Simulation summary

r²SCAN predicts that the point defect V_Ga^{×} in Ga1 Si3 W2 (P4mm, tetragonal) (supercell size: 24 atoms, reference: pure elements) has an E_form of 2.91 eV.
mBEEF predicts that a neutral W vacancy in InWO4F (C2/m) (42-atom cell, from the pure elements) (remark: doubtful: it includes the strain energy of another functional's geometry) has an E_form of 18.06 eV.
r²SCAN gives a neutral O vacancy (next to 1 Fe) in LiFePb2O6 (R3) (40-atom cell, from the pure elements) an E_form of 1.10 eV.
r2SCAN+rVV10 gives the point defect V_S^{×} in Hf1 S6 Ta1 Zr1 (P312, trigonal) (supercell size: 27 atoms, reference: pure elements) (remark: doubtful: it includes the strain energy of another functional's geometry) an E_form of 3.69 eV.
SevenNet-l3i5+D3(BJ) (machine-learned potential) gives the point defect V_Na^{×} in Cs1 Hg1 Na1 S2 (C2/m, monoclinic) (supercell size: 30 atoms, reference: pure elements) an E_form of 2.44 eV.
HSE06 predicts that the point defect V_Te^{×} (site 2 of 7) in ordered GeSb2S0.5Te3.5 (Cm, monoclinic) (supercell size: 42 atoms, reference: pure elements) (remark: doubtful: it includes the strain energy of another functional's geometry) has an E_form of 1.35 eV.
PBEsol gives the point defect Sb_Br^{×} in Br3 Ca3 Sb1 (Pm-3m, cubic) (supercell size: 28 atoms, reference: pure elements) an E_form of 4.34 eV.
PET-OMat-S (machine-learned potential) predicts that a neutral Mg vacancy in Sr2MgS3 (P-3m1) (24-atom cell, from the pure elements) has an E_form of 5.36 eV.
HSE06 gives the point defect V_Pt^{×} in Pt1 S1 Sn1 (Pca2_1, orthorhombic) (supercell size: 24 atoms, reference: pure elements) (remark: doubtful: it includes the strain energy of another functional's geometry) an E_form of 3.36 eV.
SevenNet-0 (machine-learned potential) gives the point defect V_Y^{×} in Ni3 Si2 Y1 (P6_3/mmc, hexagonal) (supercell size: 36 atoms, reference: pure elements) an E_form of 3.32 eV.
PBEsol predicts that the point defect Si_Mo^{×} (6-fold site) in Mo10 P1 Si5 (C2, monoclinic) (supercell size: 32 atoms, reference: pure elements) has an E_form of 0.51 eV.
mBEEF predicts that the point defect H_i^{×} in H5 La2 (I4_1/amd, tetragonal) (28-atom cell, H-rich growth conditions) (remark: doubtful: it includes the strain energy of another functional's geometry) has an E_form of -0.29 eV.
r2SCAN+rVV10 gives the point defect Cu_Zn^{×} (next to 7 Cu and 1 Ni) in Cu2 Ni1 Zn3 (P-3m1, trigonal) (supercell size: 36 atoms, reference: pure elements) (remark: doubtful) an E_form of 0.33 eV.
AM05 gives a neutral Ni interstitial in Ni5Ge3 (P63/mcm) (32-atom cell, Ni-rich) (remark: doubtful: it includes the strain energy of another functional's geometry) an E_form of -0.29 eV.
PBEsol gives a neutral Al-on-As antisite (site 1 of 7) in InAl7As7Sb (Cm) (48-atom cell, from the pure elements) (remark: doubtful) an E_form of 3.60 eV.
HSE06 gives the point defect V_Se^{×} (site 5 of 5) in Cs2 P1 Se5 (P-1, triclinic) (supercell size: 32 atoms, reference: pure elements) (remark: doubtful: it includes the strain energy of another functional's geometry) an E_form of 0.39 eV.
HSE06 gives the point defect Pt_La^{×} in La1 Mg2 Pt2 (P4/mmm, tetragonal) (supercell size: 30 atoms, reference: pure elements) (remark: doubtful: it includes the strain energy of another functional's geometry) an E_form of 2.59 eV.
MS-PBEl predicts that a neutral F interstitial in In2GaAl3Sb6 (P-4m2) (24-atom cell, from the pure elements) (remark: doubtful: it includes the strain energy of another functional's geometry) has an E_form of -2.40 eV.
PET-OMat-S (machine-learned potential) gives the point defect V_Si^{×} (site 3 of 6) in ordered Sn0.3125Ge0.3125Si0.375 (P3m1, trigonal) (supercell size: 48 atoms, reference: pure elements) an E_form of -0.81 eV.
MS-PBEl predicts that the point defect V_Ra^{×} in Ge1 Li2 Ra1 Se4 (I-42m, tetragonal) (supercell size: 32 atoms, reference: pure elements) (remark: doubtful: it includes the strain energy of another functional's geometry) has an E_form of 6.82 eV.
LDA gives the point defect V_As^{×} (site 2 of 2) in As1 Ti2 (P31m, trigonal) (54-atom cell, As-rich growth conditions) (remark: doubtful: it includes the strain energy of another functional's geometry) an E_form of 3.90 eV.
r²SCAN gives the point defect V_La^{×} in Ge4 La2 Mn3 Zn1 (P-4m2, tetragonal) (supercell size: 30 atoms, reference: pure elements) (remark: doubtful) an E_form of 3.85 eV.
PET-MAD-S 1.6 (machine-learned potential) predicts that the point defect V_Y^{×} (12-fold site) in Pt5 Si2 Y2 (P4/mmm, tetragonal) (supercell size: 36 atoms, reference: pure elements) has an E_form of 4.96 eV.
r²SCAN predicts that a neutral Ga vacancy (site 2 of 6) in Ga8N7P (Cm) (32-atom cell, from the pure elements) has an E_form of 4.15 eV.
MACE-MPA-0 (machine-learned potential) gives the point defect Sc_Zr^{×} (next to 12 Zn and 4 Zr) in Sc1 Zn8 Zr3 (P3m1, trigonal) (supercell size: 36 atoms, reference: pure elements) an E_form of -0.01 eV.
SevenNet-l3i5+D3(BJ) (machine-learned potential) gives the point defect V_Nb^{×} (site 2 of 2) in Lu1 Nb2 O8 Y1 (P2, monoclinic) (supercell size: 24 atoms, reference: pure elements) an E_form of 16.28 eV.
r²SCAN gives the point defect As_P^{×} (site 1 of 2) in As5 Ga3 In4 P2 (R3m, rhombohedral) (supercell size: 42 atoms, reference: pure elements) an E_form of -0.13 eV.
PBEsol predicts that the point defect V_In^{×} in In4 Mg9 (I4/m, tetragonal) (39-atom cell, Mg-rich growth conditions) (remark: doubtful) has an E_form of 0.82 eV.
SevenNet-0+D3(BJ) (machine-learned potential) predicts that the point defect V_As^{×} in Al2 As2 Sr1 (P6_3/mmc, hexagonal) (supercell size: 40 atoms, reference: pure elements) has an E_form of 2.58 eV.
PBEsol gives the point defect V_Ir^{×} (next to 8 Co and 4 Ni) in Co4 Ir2 Ni1 Rh1 (P4/mmm, tetragonal) (supercell size: 32 atoms, reference: pure elements) an E_form of 2.07 eV.
PET-OMat-S (machine-learned potential) predicts that a neutral Cr vacancy in V2Cr2GaSe8 (Imm2) (26-atom cell, from the pure elements) has an E_form of 2.10 eV.
r²SCAN gives the point defect V_Ca^{×} (site 3 of 3) in Ca5 Mg1 (P4/mmm, tetragonal) (24-atom cell, Ca-rich growth conditions) an E_form of 1.26 eV.